## a-GaZnO (Ga:Zn = 1:1), 36 Ga atoms, pristine, quenched model 8
DFT-r2SCAN results
remark: not checked against measurements; a learned potential made the glass
standard deviation over atoms of the initial-state Ga 1s shift: 0.31 eV
lowest initial-state Ga 1s binding-energy shift (relative to their mean): -0.58 eV
highest initial-state Ga 1s binding-energy shift (relative to their mean): 0.81 eV